* Rh(111) (clean surface), surface Rh atom (bonded to 9 Rh, and to Ru of the adsorbate; level with the adsorbate-free surface's top heavy atom) beside intact adsorbed RuO4, adsorption density 1.01 nm⁻²: RPBE ΔSCF on r2SCAN+rVV10 geometries (remark: its lab check passed, but had no case like this; partly dissociated, with a bond stretched by over 18%; at best metastable, as a reacted form is lower) Rh 3d5/2 core-level binding energy (CLBE, Fermi-level reference, aligned to one measured peak) 307.07 eV, ΔBE(Rh 3d5/2) vs. the substrate peak -0.15 eV